NiMg2S2O2 in Cmmm, #65 was studied in BEEF-vdW (remark: doubtful: the cell and its end members may not have kept one structure), where its formation energy referenced to the Cmmm phases of Mg2NiO4 and Mg2NiS4 equals 160.6 meV atom⁻¹.